LaSc$_5$Al$_4$ [P4/mmm, tetragonal] was studied in vdW-DF3-opt2 (remark: doubtful: it includes the strain energy of another functional's geometry), where its ΔH$_f$ equals -0.4 eV atom⁻¹.